First-principles data

crystal; case; method; Cr-O distance at the transition state (a bond that the reaction forms) [Å]; Cr-C distance at the transition state (a bond that the reaction breaks) [Å]; lower bound on the transition state's imaginary frequency [cm-1]
α-cristobalite SiO₂(101) with 4.9 Q3 silanols (single Si-OH) per nm²; reaction Cr(CO)6 → Cr(CO)5* + CO (neutral ligand's displacement), in-plane supercell area 1.63 nm²; r2SCAN+rVV10; 2.95; 3.01; 97